the gas-phase protolysis Pt(acac)2 + CH3CH(CH3)OH → Pt(CH3CH(CH3)O)(acac) + Hacac (Hacac: acetylacetone (enol), acac: acetylacetonate) was studied in PBE0-D3(BJ)//ωB97X-D3(BJ) (remark: the same calculation in ωB97M-V missed its lab check on transition metals' reaction enthalpies; a species has a lower, rearranged form), where its reaction enthalpy at 298 K equals 150.6 kJ/mol.